DFT results

* CsIO3 (R3m, no. 160): r2SCAN, static, by perturbation theory zero-frequency second-order non-linear optical coefficient d of the powder 5.74 pm/V, largest static nonlinear optical coefficient d for parallel polarisations 7.77 pm/V
* WZnPb2O6 (Cm, no. 8): r2SCAN, static, by perturbation theory zero-frequency second-order non-linear optical coefficient d of the powder 4.13 pm/V, largest static nonlinear optical coefficient d for parallel polarisations 5.50 pm/V
* Al2CdSeS3 (Pc, no. 7): r2SCAN, static, by perturbation theory zero-frequency second-order non-linear optical coefficient d of the powder 5.30 pm/V, largest static nonlinear optical coefficient d for parallel polarisations 9.02 pm/V
* Li4AgI5 (I-4): r2SCAN, static, by perturbation theory zero-frequency second-order non-linear optical coefficient d of the powder 0.83 pm/V, largest static nonlinear optical coefficient d for parallel polarisations 1.14 pm/V
* Na2SnS3 (Cc): r2SCAN, static, by perturbation theory zero-frequency second-order non-linear optical coefficient d of the powder 8.41 pm/V, largest static nonlinear optical coefficient d for parallel polarisations 14.60 pm/V